We ran MS-B86bl on the (11-20) face of LaNiCuGa (R3m, #160) (6.3 Å slab) and found that its work function Φ is 3.29 eV.

We ran TM on the (010) face of SrRh2Bi2 (P21/m, #11) (9.5 Å slab) (remark: doubtful: the cells may differ in a second way, such as a distortion that only some of them made, so their differences needn't come from the stated change) and found that its work function Φ is 3.79 eV.

When the (11-20) surface of La2BiTe (R-3m) (6.9 Å film) is calculated with r²SCAN, the work function Φ is 3.11 eV.

We ran vdW-DF on the (001) surface of TaNbC2 (I41/amd) (8.9 Å film) and found that its work function Φ is 3.46 eV.